First-principles data

triclinic Ag-Ga compound Ag3Ga4 in No. 2 was studied in DFT-r2SCAN, where its C_abs/V of a small sphere in water (400–700 nm) equals 8.1 μm²/μm³ and its C_abs/V of a small sphere in water (700–1350 nm) equals 2.5 μm²/μm³.

monoclinic Mg-Pt-Au compound MgPtAu4 in No. 15 was studied in DFT-r2SCAN, where its C_abs/V of a small sphere in water (400–700 nm) equals 23 μm²/μm³ and its C_abs/V of a small sphere in water (700–1350 nm) equals 4.9 μm²/μm³.

monoclinic La4PNS2 in No. 10 was studied in DFT-r2SCAN, where its C_abs/V of a small sphere in water (400–700 nm) equals 7.9 μm²/μm³ and its C_abs/V of a small sphere in water (700–1350 nm) equals 26 μm²/μm³.

BaIr2Al3 in Cmcm was studied in DFT-r2SCAN, where its C_abs/V of a small sphere in water (400–700 nm) equals 21 μm²/μm³ and its C_abs/V of a small sphere in water (700–1350 nm) equals 7.2 μm²/μm³.

Within DFT-r2SCAN, tetragonal strontium nickel arsenide SrNiAs in No. 109 is found to have a C_abs/V of a small sphere in water (400–700 nm) of 30 μm²/μm³ and a C_abs/V of a small sphere in water (700–1350 nm) of 8.3 μm²/μm³.

hexagonal molybdenum rhodium phosphide MoRhP in No. 189 was studied in DFT-r2SCAN, where its C_abs/V of a small sphere in water (400–700 nm) equals 10 μm²/μm³ and its C_abs/V of a small sphere in water (700–1350 nm) equals 3.1 μm²/μm³.

Within DFT-r2SCAN, tetragonal calcium magnesium copper germanide Ca2MgCu4Ge3 in No. 115 is found to have a C_abs/V of a small sphere in water (400–700 nm) of 23 μm²/μm³ and a C_abs/V of a small sphere in water (700–1350 nm) of 6.9 μm²/μm³.

Within DFT-r2SCAN, PrAuIn in P-62m is found to have a C_abs/V of a small sphere in water (400–700 nm) of 13 μm²/μm³ and a C_abs/V of a small sphere in water (700–1350 nm) of 4.4 μm²/μm³.